Calculated properties

bilayer of GaSe-type Ga2SeTe (Te-Ga-Ga-Se from the bottom) on ZrSe2 sliding from AbC AbbA to AbC BccB stacking, sites labeled bottom to top, uppercase for anions and lowercase for cations, strained to the same lattice parameter
functional: LDA
remark: not checked against measurements; rough, as the gap is nearly or fully closed
change in the electrostatic potential step (vacuum above minus below): -77.5 mV
switchable 2D polarization (half the magnitude of the change in the vertical dipole per area): 0.343 pC/m
sliding barrier (out of AbC AbbA stacking): 32.43 meV per unit cell
sliding barrier per area (out of AbC AbbA stacking): 2.609 meV/Å²
sliding barrier (out of AbC BccB stacking): 7.08 meV per unit cell
peak interlayer shear stress (out of AbC AbbA stacking): 517 MPa

a bilayer of GaSe-type Ga2SSe (S-Ga-Ga-Se from the bottom) on GaS sliding from AbbA BaaB to AbbA CbbC stacking, sites lettered from the bottom, anions in capitals, strained to a common lattice
functional: HSE06-D3(BJ) on r2SCAN+rVV10 geometries
remark: not checked against measurements
change in the electrostatic potential step (vacuum above minus below): 1.1 mV
switchable 2D polarization (half the magnitude of the change in the vertical dipole per area): 0.005 pC/m

bilayer of α-In2Se3-type In2Te3 (fourfold side down) sliding from AbBcA BcCaB to AbBcA CaAbC stacking, site letters run upward through the stack, cations lowercase and anions uppercase
functional: r2SCAN+rVV10
remark: not checked against measurements; rough, as the gap is nearly or fully closed; a layer's own planes slip at some shifts, so it may keep its form only by symmetry
change in the electrostatic potential step (vacuum above minus below): 15.9 mV
switchable 2D polarization (half the magnitude of the change in the vertical dipole per area): 0.071 pC/m
interlayer binding energy (in AbBcA BcCaB stacking): 15.93 meV/Å²
peak interlayer shear stress (out of AbBcA BcCaB stacking): 352 MPa